Simulation summary

EAM (force field) gives Ag5Pt (P-3m1, no. 164) a bulk modulus B0 of 118 GPa.
HSE06 gives ordered In0.5Ga0.25Al0.25N (Cm, no. 8) a calculated electronic band gap of 1.83 eV.
LDA predicts that Ti3TaSi4 (Pmmm, no. 47) has a volume of 14.2 Å3/atom.
PBE+D3(BJ) gives SnSSe (P-3m1, no. 164) (keeping the ZrSSe lattice) a VRH shear modulus G of 24.41 GPa, a modulus of elasticity (Hill average) of 61.86 GPa, an elastic stiffness coefficient c11 of 131.1 GPa, an elastic stiffness coefficient c12 of 38.78 GPa and an elastic stiffness coefficient c13 of 20.47 GPa.
vdW-DF-cx predicts that W4VGeSi9 (I4mm, no. 107) has a calculated electronic band gap of 0.00 eV.
PBE+D3(BJ) predicts that NbPBr (P-6m2, no. 187) (+0.75% (0001) biaxial strain) has an out-of-plane strain ε⊥ for the (0001) orientation of -0.496 %.
PBE predicts that SrCaZrTiO6 (P4/n) (+1.2% uniaxial strain along [110]) has a unit-cell parameter c of 8.097 Å, a crystal density of 4.663 g/cc, an average nearest-neighbor distance of 2.098 Å, a d_min(Sr–first shell) of 2.595 Å, a distance from strontium to the furthest atom in its first coordination sphere of 2.828 Å and an average transverse strain of -0.240 %.
r2SCAN predicts that Co3K2Rb2O6 (C2/m, no. 12) has a maximum atom-resolved spin moment of 1.570 μ_B.
PW91 predicts that MnTe (F-43m) (at 3 GPa) has an average DOS within approximately ±0.2 eV of the Fermi level of 0.554 states/eV per atom, an average electron speed at the Fermi level of 2.252 10⁵ m/s, a spin polarisation in the vicinity of the Fermi level of -46.19 % and a maximum atom-resolved spin moment of 4.304 μ_B. Experimentally, MnTe (NiAs type, P63/mmc) at ambient pressure has an ordered moment of 5 μB (for Mn).
PBE+D3(BJ) predicts that Al2GaBN4 (Pmm2, no. 25) has a directionally averaged hole effective mass (harmonic mean) of 1.742 m_e.
PET-MAD-S 1.6 (machine-learned potential) predicts that AuLi3I4 (I4/mmm, no. 139) has a bulk modulus B0 of 26 GPa.
SevenNet-0+D3(BJ) (machine-learned potential) gives Sn2BiNaO6 (P4/mmm, no. 123) a min. optical phonon freq. at Γ (imag. as negative) of -145.1 cm-1.
LDA gives V4HfN5 (Immm, no. 71) an average DOS within approximately ±0.2 eV of the Fermi level of 0.677 states/eV per atom.
HSE06@PBE predicts that a two-dimensional structure of Bi3SbTe6 (under an in-plane biaxial strain of +1.6%) has an E_vac − E_CBM of 4.49 eV.
SevenNet-0 (machine-learned potential) gives copper monoselenide (CuSe) (F-43m, no. 216) a VRH shear modulus G of 14.48 GPa, a modulus of elasticity (Hill average) of 40.69 GPa, an elastic stiffness coefficient c11 of 83.55 GPa, an elastic stiffness coefficient c12 of 65.52 GPa, an elastic stiffness coefficient c44 of 19.90 GPa and a ν_VRH of 0.405.
PBEsol predicts that ordered ScGa0.5Al0.5O3 (Cm, no. 8) has a volume of 10.9 Å3/atom.